Calculated properties

crystal, space group, method, result
Nd₂Zn₂Ga₃, "Cmcm, No. 63", DFT (r2SCAN), bulk elastic modulus 79 GPa
Sr₃P₁₄, "P2₁/c, No. 14", "AMSET without the carriers' screening of phonons (r2SCAN's bands fitted to HSE06's, with spin-orbit coupling)", "AMSET-calculated electron mobility μe at 600 K 4 cm² V⁻¹ s⁻¹; n-type PF_max at 600 K calculated with AMSET 7.2 μW/(cm K²); n-type Seebeck coefficient S (10¹⁹ cm⁻³, 600 K, AMSET) -503 uV/K; peak n-type ZT at 600 K with an assumed lattice thermal conductivity 0.38; AMSET-calculated n-type mobility at 600 K along the axis with the second-highest mobility 3 cm² V⁻¹ s⁻¹; polar optical phonon scattering rate of electrons in the pure crystal at 600 K 362.5 per ps"